Calculated properties

orthorhombic NdNiO3
functional: r²SCAN+U
density: 7.47 g/cm³
energy above competing phases: -40 meV/atom
states at Fermi level: 0.02 per eV per atom

lithium gallium diselenide (Pna21, orthorhombic)
functional: the study of doping limits (r²SCAN, against HSE06's band edges)
p-type doping limit above the valence-band top: 0.39 eV
n-type doping limit below the conduction-band bottom: 0.53 eV

GaPHCl (P-3m1)
functional: r²SCAN+rVV10
volume: 21 Å³/atom

zinc(II) iodide (Ibam, orthorhombic), substitutional Li on the Zn site (Li_Zn)
functional: r²SCAN+rVV10, against HSE06's band edges
dopant acceptor level above the valence-band top: 1.21 eV
defect's deepest level, from the nearer band edge: 1.21 eV

Cd4TeS7 (R3, rhombohedral)
functional: r²SCAN+rVV10
density: 4.99 g/cm³
energy above competing phases: 71 meV/atom
cohesive energy: 2.90 eV/atom

Ni2TaSi (P63/mmc, hexagonal), (11-23)-oriented surface, treated as non-magnetic
functional: PBEsol
work function: 4.4 eV

CdIn2S4 (Imma)
functional: HSE06
theoretical band gap: 1.2 eV
experimental value: CdIn2S4 (Fd-3m): band gap = 2.21 eV (300 K, indirect, reflectivity)

Mg8MoSn7Sb16 (P-4), (101) surface
functional: r²SCAN+rVV10
remark: may be polar
surface energy: 0.6 J/m2

WCoNi2 (I4/mmm, tetragonal), (101)-oriented surface
functional: r²SCAN
surface energy: 3.0 J/m2

La3N2F2 (R-3m, rhombohedral)
functional: r²SCAN+D4
net magnetic moment: 0.0 μB/atom

cobalt monotelluride (P-3m1, trigonal), (0001)-oriented surface, slab: large
functional: r²SCAN
adsorption energy of H by r2SCAN: 0.48 eV
adsorption energy of CO by r2SCAN: -0.04 eV
adsorption energy of H less that of CO by r2SCAN: 0.52 eV

Be2GaPN4 (P2), no spin
functional: r²SCAN
volume: 9 Å³/atom